[r²SCAN] Σ7 (321) symmetric tilt boundary about [-111] in CsCl-type RuAl with aluminum in place of ruthenium, 1.0 solute atoms per nm² (remark: not checked against measurements): segregation energy relative to the equivalent site in bulk RuAl (negative if bound), most stable site = -0.47 eV